At the r2SCAN+rVV10 level, I4/mmm Ca2ZnN2(001) on P42/mmc PtS(101) shows a work of separation of 1.22 J m⁻², a minimum interfacial distance of 2.29 Å and an interfacial dipole of -3.03 eV.

According to r2SCAN+rVV10, P4/nmm ZrSiS(001) on Fm-3m Au(100), fit 4 has a work of separation of 0.907 J m⁻², a minimum interfacial distance of 2.43 Å and a contact potential difference Φ(ZrSiS) − Φ(Au) of -0.293 eV.

According to r2SCAN+rVV10 with HSE06 band edges, the hexagonal MgTe(10-10)/hexagonal MoSe2(0001) interface, lattice match 2 has an Ev(MgTe) - Ev(MoSe2) of -0.428 eV and an Ec(MgTe) - Ec(MoSe2) of 1.28 eV.

At the r2SCAN+rVV10 level, hexagonal C(0001) on a cubic RbH(100) substrate (remark: this method failed a lab check: work of separation) shows a work of separation of 0.238 J m⁻².

According to r2SCAN+rVV10, hexagonal Re(10-10) on a cubic TiN(100) substrate has a work of separation of 2.60 J m⁻², a minimum interfacial distance of 2.07 Å and a contact potential difference Φ(Re) − Φ(TiN) of 2.06 eV.

At the r2SCAN+rVV10 level, Fd-3m LaNi2(100) on P63mc CdSe(11-20) (remark: this method failed a lab check: work of separation) shows a work of separation of 2.06 J m⁻².

At the r2SCAN+rVV10 level, trigonal Sc2C(0001) on a monoclinic As2Se3(010) substrate (remark: this method failed a lab check: work of separation) shows a work of separation of 2.95 J m⁻².

According to r2SCAN+rVV10 with HSE06 band edges, monolayer ZrS3 in contact with Ta(111) (remark: the sheet didn't stay whole; this method failed a lab check: a barrier's change between two contacts, against spectra) has an n-type Schottky barrier of -0.0566 eV and a p-type Schottky barrier of 2.08 eV.